DFT results

According to r²SCAN+rVV10, the 6-cation-layer unsupported (101) slab of polar Pmn2_1 HfO$_2$ (Miller indices on a 3.4 × 5.1 × 3.8 Å lattice, 1 H$_2$O per 26 Å² cell on each face, face names set by the polarization of the unrelaxed cut) (remark: not checked against measurements) has an energy of the uncleaved crystal above the bulk monoclinic phase (space group P21/c) of 109.9 meV per cation. At the LDA on r²SCAN+rVV10 geometries level, a free-standing (101) film of 5 cation layers cut from polar orthorhombic (Pca21) ZrO2 (polar axis c, bare) (remark: not checked against measurements) shows an energy of the uncleaved crystal above the bulk monoclinic phase (space group P21/c) of 40.1 meV per cation.